gaseous Cu(CO)2, name: dicarbonylcopper / B2GP-PLYP-D3(BJ)//ωB97X-D3(BJ) (remark: not checked against measurements) / vertical ionization potential: 6.06 eV / IE_ad: 5.99 eV / vertical first electron affinity: 0.76 eV / adiabatic electron affinity EA_ad: 0.92 eV / first VDE of the corresponding monoanion: 0.96 eV
cassiterite (SnO2), point defect Ni_i / hybrid DFT (HSE06) (remark: a lower state may be missing; this method missed its lab check on levels) / ZPL energy for electron capture by the +3 charge state: 2.46 eV / Franck-Condon shift dFC for capture of an electron by a center of charge +3: 1.08 eV / avg. phonon energy (e⁻ capture at q = +3): 76 meV / S (Huang–Rhys, lower bound) for e⁻ capture at q = +3: 14.3 / configuration-coordinate crossing-point barrier for electron capture by the +3 charge state: 0.45 eV / photoluminescence peak energy for radiative recombination of a conduction-band electron with the defect in charge state +3: 1.39 eV
gaseous BH3(thf), name: trihydrido(tetrahydrofuran)boron / CCSD(T)//ωB97X-D3(BJ) (remark: not checked against measurements; the ion is at best metastable; a dipole-bound anion wouldn't show in this basis) / electron affinity (adiabatic, anion in loosely held pieces): -0.52 eV
antipolar orthorhombic (Pbca) HfO2 with Al on 6.25% of the cation sites and compensating vacancies on 1.56% of the O sites, with the dopants filling adjacent cation planes in turn, normal to the polar phase's b axis, σ = 0, Hf30Al2O63 supercell / HSE06 on r²SCAN+rVV10 geometries (remark: not checked against measurements) / relative energy with respect to the ferroelectric Pca2_1 phase: 8.6 meV per formula unit
bare Cu(111) surface versus a methylated amorphous SiO2 surface used to model SiOCH, with 2.8 Si-CH3 and 1.4 OH per nm², initial uptake of bis(ethylcyclopentadienyl)ruthenium after the inhibitor (dimethylamino)dimethyl(3,3,3-trifluoropropyl)silane (100 Pa; a layer with a one-molecule gap in each cell wherever it stays, which leaves SiOCH with none), P_prec = 10 Pa / transition-state theory on r²SCAN+rVV10 (no better than guessing on published processes) (remark: this method missed its lab check on sticking probabilities; first steps on ideal surfaces, not a film's selectivity; one patch of a glass that a learned potential made; the limits are for a further step that takes 1 s or no time; the slab may have a lower form; this approach missed its lab check on selectivity; uptake on Cu(111) may be too high; uptake on SiOCH may be too high) / lower bound on the uptake rate on Cu(111) relative to that on SiOCH at 150 °C, as log10: 16.4 / log10(uptake rate on Cu(111) / uptake rate on SiOCH) at 150 °C, upper limit: 22.8
the reaction NiO(CH2CHCH2)* → NiO* + CH2CHCH2* on Ni(111) / harmonic transition-state theory on optB88-vdW//rev-vdW-DF2 (remark: the same calculation in rev-vdW-DF2 missed its lab check on barriers) / log10(kf/s⁻¹) at 200 °C: 6.1 / log10(kf/s⁻¹) at 300 °C: 7.4 / log10(kf/s⁻¹) at 400 °C: 8.3 / log10 of the reverse rate coefficient in s⁻¹ per surface site at 300 °C, for unit coverages of the reacting species: 11.4
free-standing (-111) slab of monoclinic (P21/c) Hf0.5Zr0.5O2 with 2 cation layers, Hf/Zr alternating plane by plane, after adsorption of 4 H2O per side per 44 Å² cell / r²SCAN+rVV10 (remark: not checked against measurements) / cation interlayer distance d_1,2, counted from the surface and averaged over the two sides of the slab: 3.138 Å
HfO2 (Pca21), interstitial Ag, in the lowest form on its migration path / DFT (r2SCAN) (remark: a rival form or path lies close; not checked against measurements) / V_rel (q = +1, EF = VBM): 17.6 Å³ / V_rel (q = +1, EF = CBM): 19.3 Å³
amorphous Ga-Zn-O with Ga:Zn = 1:1, Zn atom (bonded to 5 O; 3.05 Å from the defect) at an O vacancy (charge 0; the missing O was bonded to 2 Ga and 2 Zn; nearest metals Zn at 1.7 Å, Ga at 1.8 Å, Ga at 1.8 Å, Zn at 2.6 Å and Zn at 3.1 Å) / HSE06 on r²SCAN geometries (remark: such values missed their lab check; a learned potential made the glass) / nuclear quadrupole coupling constant C_Q of ⁶⁷Zn: 16.2 MHz
Mg-doped layered hexagonal ZnO (16.7% of cation sites, layers held flat), epitaxially strained to the (0001) plane of the wurtzite phase at +1% biaxial strain, single Zn40Mg8O48 SQS / DFT (LDA) (remark: not checked against measurements) / a-axis length: 3.227 Å / unit-cell dimension along the c axis: 4.668 Å
dissociation step *Rh(CH2CHCH)(CO)2 → *Rh(CO)2 + *CH2CHCH on O/Rh(111) with 9.9 O atoms per nm² already on the surface, 1.01 nm² surface supercell / r²SCAN+rVV10//rev-vdW-DF2 (remark: this method puts whole depositions too far uphill; the layer rearranges into a higher form than its reference, and a lower one may exist; the search may have missed a lower arrangement of the layer; the slab's lower magnetic state isn't used) / energy of reaction with all species adsorbed separately: -0.07 eV
gas-phase dissociation FeCpH → FeH + Cp / ωB97M-V//ωB97X-D3(BJ) (remark: not checked against measurements; unsure, as CCSD(T) disagrees) / bond dissociation energy at 0 K: 3.56 eV
O vacancy near the amorphous-Al2O3/bixbyite-In2O3(001) interface, 2.4 Å into the bixbyite In2O3 from interface 1, total charge 0, reaction: the O vacancy + H2 → 2 H on its cations / RPBE (remark: one path at one site in one model; not checked against measurements) / EIS − E(site⁰) − E(H2, gas): 2.15 eV / ΔETS vs. neutral site + H2(g): 2.63 eV
Si2H6* → 2 SiH3* on Si-terminated Mo3Si(110) / optB88-vdW//rev-vdW-DF2 (remark: the same calculation in rev-vdW-DF2 missed its lab check; an adsorbate has partly split; an earlier saddle may be higher) / transition-state energy relative to the adsorbed reactant: 0.10 eV
a-Al2O3 with a surface OH coverage of 7.2 per nm², reaction O-H* + MoO2Cl2 → O-MoO2Cl* + HCl at a full inhibitor layer of butylamine (bound by BuNH2 + OH* → C4H10N* + H2O; 3.6 per nm²), less one molecule per cell,, 1.11 nm² surface unit cell / ωB97M-V//r²SCAN+rVV10 (remark: not checked against measurements; one patch of a glass that a learned potential made; the separated products may be too high; the slab has a lower form) / ΔE_rxn (separated reactants → separated products): -0.47 eV
aqueous cleavage of the Al-O bond of Al(OH)2(H2O)-OSi(OH)3 (a cluster model of a silicate of Al) by HO2⁻ (keeping its O-O bond), plus 3 explicit H2O, etchant conc. 1 M, route beginning with attachment of the incoming group to the metal / PBE0-D3(BJ)/SMD//B3LYP-D4 (remark: this method missed its lab check; includes the metal's uptake of water; the metal may hold too few waters; forms with a further bridge, which can be much lower, were left out) / ΔGRC relative to isolated reactants (T = 25 °C): -73.5 kJ/mol / ΔG(separated reactants → TS1) for Al-O formation with 2 H transfers at 25 °C: -13.2 kJ/mol / Gibbs free energy of the first intermediate (bond intact, new non-water ligand on the metal) relative to the separated reactants at 25 °C: -65.7 kJ/mol / Gibbs free energy of TS2 (2 H transfers) relative to the separated reactants at 25 °C: -5.4 kJ/mol / Gibbs free energy of the second intermediate (bond intact, new non-water ligand on the metal) relative to the separated reactants at 25 °C: -19.3 kJ/mol / G(TS3, Al-O breaking) − ΣG(isolated reactants) at 25 °C: -15.0 kJ/mol
gas-phase fragmentation of Si(GeH3)Cl3⁺ to Cl⁺ and neutral Si(GeH3)Cl2 / ωB97M-V//ωB97X-D3(BJ) (remark: not checked against measurements) / dissociation energy D_0: 8.04 eV
Os3ScB4 (Cmcm), r2SCAN-relaxed structure, a < c < b / DFT (r2SCAN) / (ρ₀λ)_a, constant mean free path: 20.6 ×10⁻¹⁶ Ω m² / resistivity–mean free path product for transport along b, constant-λ approximation: 333 ×10⁻¹⁶ Ω m² / ρλ along the c axis at constant λ: 17.5 ×10⁻¹⁶ Ω m² / ρ×λ figure of merit (constant mean free path, from the isotropic average of the conductivity tensor): 27.6 ×10⁻¹⁶ Ω m²
N diffusion into the Si-terminated IrSi(011) surface, axes b < a < c, 1.3 N atoms/nm², from its most stable site on the surface to that up to 2.15 Å deep / r²SCAN+rVV10 on rescaled rev-vdW-DF2 geometries (remark: not checked against measurements; a whole plane shifted sideways, so it may depend on the slab's size) / overall ΔE‡ (no ZPE correction): 2.09 eV
interstitial H near the a-Al2O3/a-InGaZn4O7 interface, 1.7 Å inside a-InGaZn4O7 from interface 2, coordinated by 1 O (q = +1) or 2 Zn (q = -1), EF = EV of a-InGaZn4O7, H2 molecule reference / hybrid DFT (HSE06) (remark: one site in one model; its depth differs with its charge; not checked against measurements) / ΔHf (q = +1): -2.87 eV
a-InGaZnO4, H atom (neighbours Zn at 1.62 Å (which has 3 O), Ga at 1.83 Å (5 O); nearest O at 2.48 and 2.58 Å) at interstitial H (charge -1; as H on metal; nearest metals Zn at 1.6 Å, Ga at 1.8 Å, Ga at 2.7 Å, In at 3.1 Å and Ga at 3.3 Å) / LAK on r²SCAN geometries (remark: such values missed their lab check, which had only other elements; a learned potential made the glass; usually not the lowest form at this charge) / ²H quadrupole coupling C_Q (eQV_zz/h): 0.068 MHz / electric-field-gradient (EFG) asymmetry η: 0.26
TiCp(OMe)3 adsorbed on α-cristobalite SiO2(101) with 4.9 single silanols per nm², coverage 0.61 per nm², intact / r²SCAN+rVV10 / shortest hydrogen bond donated by surface O-H groups, H···O distance: 1.72 Å / largest-magnitude change in Ti-O bond length on adsorption (signed): 0.077 Å / largest-magnitude change in C-O bond length on adsorption (signed): 0.039 Å / largest-magnitude change in Ti-C bond length on adsorption (signed): -0.039 Å
free-standing (010) slab of monoclinic (P21/c) ZrO2 with 6 cation layers, clean surface, 2×1 supercell / r²SCAN+rVV10 (remark: not checked against measurements) / mean cation Bader charge QB in cation layer 1 from the surface, averaged over the upper and lower faces: 2.62 e / mean cation Bader charge QB in cation layer 2 from the surface, averaged over the upper and lower faces: 2.66 e / mean cation Bader charge QB in cation layer 3 from the surface, averaged over the upper and lower faces: 2.67 e
a-In–Ga–Zn–O with cation ratio In:Ga:Zn = 1:1:4, Zn atom (bonded to 4 O at 1.90 to 2.10 Å) (the higher in coupling of 2 such), melt-quench model no. 2, without defects / DFT (r2SCAN) (remark: such values missed their lab check; a learned potential made the glass) / nuclear quadrupole coupling constant C_Q of ⁶⁷Zn: 29.7 MHz / electric-field-gradient (EFG) asymmetry η: 0.30